With LDA, we obtain for CsClF6 in R-3m (remark: doubtful) a me* of 1.89 m0.

Calculations on Ca2AsF in Pmmn with r²SCAN+D4 yield a me* of 0.32 m0.

Calculations on BaCaF2Br2 in P4mm with MS1 yield a me* of 0.61 m0.

With r2SCAN, we obtain for LiCuAl₂Se₄ in I4̄ a me* of 0.20 m0.